{"formula": "tetragonal ordered BaMg₀.₅Zn₁.₅Al₂", "sg": "P4̄m2", "case": "neutral missing zinc atom (5-fold site), relative to the pure elements, supercell of 30 atoms", "xc": "r2SCAN", "defect formation energy [eV]": 1.37}
{"formula": "triclinic Zn₇S₅Te₂", "sg": "P1", "case": "antimony dopant on a sulfur site (site 3 of 5), on 1 of 10 sublattice sites", "xc": "LDA", "remark": "doubtful: it includes the strain energy of another functional's geometry", "energy of substitution [eV]": 2.85}